DFT results

| crystal | space group | system | method | result |
|---|---|---|---|---|
| ordered Hf0.25Ti0.75O2 | P-1 | V(Hf) defect | r2SCAN with HSE06 band edges | number of unpaired electrons (q = +2) 0.00; number of unpaired electrons (q = +1) 1; number of unpaired electrons (q = 0) 0.00; number of unpaired electrons (q = -1) 1; number of unpaired electrons (q = -2) 0.00; number of unpaired electrons (q = -4) 0.00 |
| Mg3Sn | P63/mmc | (0001) surface, ending in Mg3Sn over Mg3Sn | DFT (r2SCAN) | outward relaxation of surface Mg atoms relative to the slab center -0.02 Å; outward relaxation of surface Sn atoms relative to the slab center -0.05 Å |